DFT results

OH⁻ attack on the Ge-Ge bond of GeH-Ge in water, at a corner site of a ten-atom Ge cluster capped with H that models a Ge(111) surface, extra explicit H2O: 3, etchant: 1 mol/L, pathway: direct, no adduct | ωB97M-V/SMD//B3LYP-D4 (remark: this method missed its lab check) | ΔG of the reactant complex vs. separated reactants (25 °C): 24.8 kJ/mol | Gibbs free energy change from the separated reactants to the bond-cleaved intermediate bearing a new group on the central atom at 25 °C: 83.7 kJ/mol | relative free energy of the second transition structure (H transfer) at 25 °C, with the sum of the isolated reactants set to zero: 126.4 kJ/mol | Gibbs energy ΔG of the post-reactive complex relative to the reactants at infinite separation (25 °C): 49.5 kJ/mol